First-principles data

## SbI3Cl8 (P-1), -0.5% uniaxial strain along [100]
HSE06@PBE results
calculated minimum direct band gap: 1.866 eV

## Si
B3LYP results
calculated minimum direct band gap: 3.933 eV
lab value: smallest direct gap = 3.5 eV (single crystal, approximate)